When polar orthorhombic (Pca21) ZrO2 with Sn on 6.25% of the cation sites ((111) film at -2% biaxial strain, one quasi-random Zr30Sn2O64 cell, uniform polarization reversal with oxygen crossing the cation planes, through Pbcm) is calculated with DFT-LDA (remark: not checked against measurements), the transition-state energy for polarization switching, relative to the initial polar state is 112.9 meV per formula unit, the ΔE(reversed − initial), same dopant site occupancy is -3.6 meV per formula unit and the Psp (half the switching charge along c) is 65.5 μC cm⁻².